## atomic chlorine on the bare Ru(10-10) surface, areal density of adsorbates: 1.09 nm⁻²
vdW-DF2 results
remark: the same calculation in r2SCAN+rVV10 missed its lab check
adsorption energy, negative when adsorption is favourable: -3.49 eV
adsorption energy using one-half the total energy of free Cl2 as the zero: -2.36 eV

## CO-precovered (3.6 nm⁻²), Si-terminated CoSi2(111) with adsorbed Co(CO)4, 1.12 nm² surface supercell
RPBE//rev-vdW-DF2 results
remark: the same calculation in rev-vdW-DF2 missed its lab check on clean surfaces
surface binding energy of the adsorbate, Eb (negative if bound): -0.22 eV
change in adsorption energy relative to the clean surface (positive = weaker binding): 0.36 eV

## PH3/MgO(100), clean surface, molecular adsorption, coverage 0.71 nm⁻²
ωB97M-V//r2SCAN+rVV10 results
remark: not checked against measurements
adsorption energy, negative when adsorption is favourable: -0.34 eV

## SiH2(NEt2)2 adsorbed on bare Ge(100), with buckled dimers (p(2×2)), molecular adsorption, coverage 0.39 nm⁻²
RPBE-D3//r2SCAN+rVV10 results
remark: the same calculation in r2SCAN+rVV10 missed its lab check
adsorption energy, negative when adsorption is favourable: -1.01 eV

## SiH2I2 surface species on a Mo3Si(110) slab with silicon termination
r2SCAN+rVV10//rev-vdW-DF2 results
remark: the same calculation in rev-vdW-DF2 missed its lab check; some starts fell apart, so it may be short-lived
surface binding energy of the adsorbate, Eb (negative if bound): -1.96 eV
E_form (ref. HI(g), SiH4(g), H2(g)): -3.37 eV

## GaMe3 adsorbed on fluorinated bixbyite In2O3(111), with 10.1 F per nm², molecular adsorption, coverage 0.56 nm⁻²
ωB97M-V//r2SCAN+rVV10 results
remark: not checked against measurements; one of several forms of this termination; at best metastable, as a reacted form is lower in r2SCAN+rVV10; a bond of the surface opens
adsorption energy, negative when adsorption is favourable: -1.04 eV

## Mo(C6H6)2 adsorbed on Si(100)-(2×1), with one Cl on each dimer atom, coverage 0.85 per nm², intact
rev-vdW-DF2//r2SCAN+rVV10 results
remark: not checked against measurements; the gap nearly closes, so it's sensitive to the cell and method
adsorption energy, negative when adsorption is favourable: -0.83 eV

## atomic I adsorbed on Al-terminated θ-CuAl2(001) precovered with 10.9 Al per nm², 1.46 nm² surface supercell
r2SCAN+rVV10//rev-vdW-DF2 results
remark: the same calculation in rev-vdW-DF2 missed its lab check on clean surfaces
surface binding energy of the adsorbate, Eb (negative if bound): -3.14 eV
change in adsorption energy relative to the clean surface (positive = weaker binding): -0.16 eV

## C2H2-adsorbed α-quartz SiO2 (0001) surface, 9.7 geminal silanol groups/nm², molecular adsorption, coverage 0.70 nm⁻²
RPBE-D3//r2SCAN+rVV10 results
remark: the same calculation in r2SCAN+rVV10 missed its lab check
adsorption energy, negative when adsorption is favourable: -0.21 eV

## HN(CH3)2 adsorbed on Si-terminated IrSi(011) (axes b < a < c)
RPBE//rev-vdW-DF2 results
remark: the same calculation in rev-vdW-DF2 missed its lab check
surface binding energy of the adsorbate, Eb (negative if bound): -0.90 eV
E_form (ref. CH4(g), NH3(g), H2(g)): 1.29 eV

## Hf(NEtMe)4 adsorbed on TiN(111), with a full layer of NH in the places of the next N, molecular adsorption, coverage 0.68 nm⁻²
vdW-DF2 results
remark: not checked against measurements; an idealized termination
adsorption energy, negative when adsorption is favourable: -0.87 eV

## 1,2,4-triazole adsorbed on β-Si3N4(0001) with 6.0 F and 6.0 NH per nm², molecular adsorption, coverage 0.67 nm⁻²
HSE06-D3//r2SCAN+rVV10 results
remark: not checked against measurements
adsorption energy, negative when adsorption is favourable: -0.56 eV

## atomic N adsorbed on hydroxylated anatase TiO2(001), with 4.7 terminal OH per nm², areal density of adsorbates: 0.78 nm⁻²
RPBE-D3//r2SCAN+rVV10 results
remark: not checked against measurements; the real surface's reconstruction is left out; at best metastable, as a reacted form is lower in r2SCAN+rVV10; a bond of the surface opens
adsorption energy, negative when adsorption is favourable: -1.59 eV
adsorption energy using one-half the total energy of free N2 as the zero: 3.46 eV

## SiH3OC(CH3)(CHC(CH3)(O)) adsorbed on Sc/Si-terminated ScSi(010) (axes c < a < b)
optB88-vdW//rev-vdW-DF2 results
remark: the same calculation in rev-vdW-DF2 missed its lab check; the program warned about an electronic state; a lower, chelated state may have been missed
surface binding energy of the adsorbate, Eb (negative if bound): -3.61 eV
E_f (vs. CH4(g), H2O(g), SiH4(g), H2(g)): 1.39 eV

## iPrOH adsorbed on Si0.5Ge0.5(100)-(2×1), with one H on each dimer atom, molecular adsorption, coverage 0.82 nm⁻²
RPBE-D3//r2SCAN+rVV10 results
remark: not checked against measurements; one random arrangement of the alloy
adsorption energy, negative when adsorption is favourable: -0.30 eV

## Mo(C6H6)2/Cu2O(111), clean surface, molecular adsorption, coverage 0.81 nm⁻²
r2SCAN+rVV10 results
remark: not checked against measurements; at best metastable, as a reacted form is lower in r2SCAN+rVV10
adsorption energy, negative when adsorption is favourable: -1.37 eV